DFT results

Task: estimate the DFT-HSE06 result for Au3Cu [Pmmn].
Answer: density of states within about 0.2 eV of the Fermi level 0.263 states/eV per atom

Task: estimate the TM result for ZrTi4Co [P4/mmm].
Answer: density of states within about 0.2 eV of the Fermi level 0.993 states/eV per atom, spin polarisation near the Fermi level -0.88 % and largest spin moment on one atom 0.835 μB

Task: estimate the r2SCAN+rVV10 result for Co3NiAl4 [P3m1].
Answer: volume 13 Å³ per atom

Task: estimate the r2SCAN+D3(BJ) result for perfluoronaphthalene (C10F8) (at 1 gigapascals) (remark: without LO-TO splitting).
Answer: top optical phonon 1692 cm⁻¹

Q: What does DFT-r2SCAN give for Ta3Os [Pm-3n] (uniaxial [110] strain of +1.5%)?
A: The density of states within about 0.2 eV of the Fermi level is 0.563 states/eV per atom, the energy relative to the unstrained cell is 3.165 meV/atom and the uniaxial stress, positive in tension is 3.927 GPa.

Q: What does DFT-r2SCAN give for V2GaS4 [I41/amd] (uniaxial [110] strain of +1%)?
A: The volume is 18 Å³ per atom.

Q: What does DFT (LDA) give for Y3Pt2Ag3 [P-62m]?
A: The density of states within about 0.2 eV of the Fermi level is 0.669 states/eV per atom.

Task: estimate the optPBE-vdW result for Ag8In3Sn [R3m].
Answer: density of states within about 0.4 eV of the Fermi level 0.379 states/eV per atom